Computed values

At the r2SCAN and r2SCAN+rVV10 level, AgAlP2Se6 (C2) shows an ε_inf of 7.71, an ionic permittivity of 3.62, a refr. index of 2.78, an optical birefringence of 0.805, a normal-incidence reflectivity from ε_∞ of 0.221 and a clamped-ion polarisability of 38.9 Å³ per formula unit. At the r2SCAN and r2SCAN+rVV10 level, Cs2PtSb2 (Cmcm) shows an ε_inf of 8.26, an ionic permittivity of 4.49, a refr. index of 2.87, an optical birefringence of 0.615, a normal-incidence reflectivity from ε_∞ of 0.234 and a clamped-ion polarisability of 32.4 Å³ per formula unit. According to HSE06, Ag2SnTeS2 (Cmc2_1) has an ε_inf of 7.54, a refr. index of 2.75, an optical birefringence of 0.176, a normal-incidence reflectivity from ε_∞ of 0.217 and a clamped-ion polarisability of 26.3 Å³ per formula unit. At the r2SCAN+U and HSE06 level, Li2BaMnV2O8 (P-3) shows an ε_inf of 3.69, an ionic permittivity of 6.77, a refr. index of 1.92, an optical birefringence of 0.053, a normal-incidence reflectivity from ε_∞ of 0.100 and a clamped-ion polarisability of 19.7 Å³ per formula unit. According to r2SCAN, Ba2LaTaO6 (P21/c) has an ε_inf of 4.31, an ionic permittivity of 34.1, a refr. index of 2.08, an optical birefringence of 0.018, a normal-incidence reflectivity from ε_∞ of 0.122 and a clamped-ion polarisability of 20.3 Å³ per formula unit. At the r2SCAN level, Rb3Al2(PO4)3 (Cmc21) shows an ε_inf of 2.25, an ionic permittivity of 3.28, a refr. index of 1.50, an optical birefringence of 0.014, a normal-incidence reflectivity from ε_∞ of 0.040 and a clamped-ion polarisability of 22.9 Å³ per formula unit. According to r2SCAN+U and PBEsol+U, indium manganite (P6_3/mmc) has an ε_inf of 6.75, an ionic permittivity of 13.9, a refr. index of 2.60, an optical birefringence of 0.061, a normal-incidence reflectivity from ε_∞ of 0.197 and a clamped-ion polarisability of 9.12 Å³ per formula unit. According to r2SCAN, Cu4P3Se4 (P-1) has an ε_inf of 9.76, an ionic permittivity of 2.73, a refr. index of 3.12, an optical birefringence of 0.380, a normal-incidence reflectivity from ε_∞ of 0.265 and a clamped-ion polarisability of 39.3 Å³ per formula unit. According to HSE06, Fe2O(SO4)2 (C2/m) has an ε_inf of 3.37, a refr. index of 1.84, an optical birefringence of 0.054, a normal-incidence reflectivity from ε_∞ of 0.087 and a clamped-ion polarisability of 16.4 Å³ per formula unit. According to HSE06, Gd2W2O9 (P-1) has an ε_inf of 4.32, a refr. index of 2.08, an optical birefringence of 0.180, a normal-incidence reflectivity from ε_∞ of 0.123 and a clamped-ion polarisability of 20.5 Å³ per formula unit. At the r2SCAN+U level, ScInMo2O8 (P-3m1) shows an ε_inf of 3.63, a refr. index of 1.91, an optical birefringence of 0.110, a normal-incidence reflectivity from ε_∞ of 0.097, a clamped-ion polarisability of 23.8 Å³ per formula unit and a highest polar longitudinal optical phonon frequency of 969 cm^-1. According to r2SCAN and r2SCAN+rVV10, Ruddlesden-Popper rubidium tetrachlorocadmate has an ε_inf of 2.67, an ionic permittivity of 6.37, a refr. index of 1.63, an optical birefringence of 0.022, a normal-incidence reflectivity from ε_∞ of 0.058 and a clamped-ion polarisability of 18.4 Å³ per formula unit.